Task: estimate the r2SCAN result for P_S in a sheet of VCu2S4 (1 in 16) (remark: doubtful).
Answer: WF 6.00 eV

Task: estimate the r2SCAN+D3(BJ) result for Cl_S (site 5 of 6) in trigonal SnMo2S6 in #156 (1 in 24).
Answer: a 3.320 angstrom, c-axis lattice parameter 18.33 angstrom, avg. dopant–NN distance (3 neighbors) 2.522 angstrom and ΔV/V (per-atom volumes) 0.488 %

Task: estimate the LDA result for V_Ir[0] in orthorhombic AlIr2Mg2 in #71 (30-atom cell).
Answer: D(E) averaged from about 0.4 eV below to about 0.4 eV above EF 0.382 states/eV per atom

Q: What does r2SCAN give for CuBSe2 in C2/m?
A: The a is 10.08 angstrom, the lattice parameter b is 7.284 angstrom and the c-axis lattice parameter is 4.069 angstrom.

Q: What does PBEsol give for tetragonal In3Cs2 in #139?
A: The bulk modulus B0 is 19 GPa.

Task: estimate the PBEsol result for a (110) film of SrLaAgIn (about 8 Å thick, with Ga for the outermost In).
Answer: calculated band gap 0.00 eV

Q: What does rVV10 give for orthorhombic gadolinium tritelluride in #63?
A: The calculated band gap is 0.00 eV.

Q: What does r2SCAN give for orthorhombic Al6Ag6YLa2 in #69?
A: The D(E) averaged from about 0.4 eV below to about 0.4 eV above EF is 0.502 states/eV per atom and the enthalpy of mixing ΔH_mix from the I4/mmm end members YAg2Al2 and LaAg2Al2 is 0.856 meV/atom.